Simulation summary

Task: estimate the HSE06 result for cubic Ni2SiO4 (No. 227) (ε_[111] = -1%, uniaxial).
Answer: magnetic moment 0.6 μB per atom

Q: What does LDA give for Ti3Pt2NiSi3 (Imm2)?
A: The calculated band gap is 0.9 eV.

Q: What does rSCAN give for monoclinic MgPb3S4 (No. 12) (+1% equibiaxial strain in (001))?
A: The electron effective mass is 0.27 electron masses.

Task: estimate the PBEsol result for rhombohedral ordered PbSe0.8Te0.2 (No. 160).
Answer: formation energy -0.4 eV per atom

Task: estimate the SevenNet-l3i5 (machine-learned potential) result for tetragonal CaAu2Sn7 (No. 139).
Answer: volume 27 Å³ per atom

Q: What does HSE06 give for tetragonal ordered In2P0.5Sb0.5Bi (No. 82)?
A: The calculated band gap is 0.0 eV.

Task: estimate the rev-vdW-DF2 result for tetragonal HfRh4In2Si (No. 123) (+2% equibiaxial strain in (001)).
Answer: calculated band gap 0.0 eV

Task: estimate the r2SCAN result for SnC (P63mc).
Answer: lattice constant a 3.569 Å, lattice constant c 11.67 Å, density 6.746 g/cm³, mean distance to the nearest neighbour 2.185 Å, shortest distance from Sn to its first shell of neighbours 2.184 Å and longest distance from Sn to its first shell of neighbours 2.192 Å

Q: What does vdW-DF3-opt2 give for MgLaNi2Ga2 (P-3m1) (+0.8% biaxial strain in the (0001) plane)?
A: The volume is 18 Å³ per atom.

Task: estimate the PBEsol result for tetragonal RePt2 (No. 141).
Answer: density 21.50 g/cm³, mean distance to the nearest neighbour 2.653 Å, lattice constant a 3.909 Å, lattice constant c 23.31 Å and mean distance from the Re site to its 12 nearest neighbours 2.742 Å

Task: estimate the BLYP result for orthorhombic HfS2 (No. 29).
Answer: electron effective mass 0.82 electron masses

Q: What does PBEsol give for rhombohedral Ti4IrNi3 (No. 166)?
A: The formation energy is -0.5 eV per atom.

Q: What does OFR2 give for cubic TiFeCoSi (No. 216)?
A: The density of states within about 0.4 eV of the Fermi level is 0.446 states/eV per atom, the spin polarisation near the Fermi level is 92.88 % and the largest spin moment on one atom is 0.633 μB.

Q: What does mTASK give for orthorhombic SrSnO3 (No. 74) (ε_[010] = +1.2%, uniaxial) (remark: doubtful)?
A: The hole mass (harmonic mean over directions) is 1.623 m_e.

Task: estimate the LDA (VWN) result for trigonal Ni2In3 (No. 164) (ε_[0001] = +2.4%, uniaxial).
Answer: density of states within about 0.2 eV of the Fermi level 0.330 states/eV per atom

Task: estimate the r2SCAN result for YCuTe2 (P-3m1).
Answer: hole mass (harmonic mean over directions) 0.262 m_e, shear modulus (Hill average) 19.21 GPa, Young's modulus (Hill average) 51.79 GPa, elastic constant C11 92.19 GPa and elastic constant C12 34.08 GPa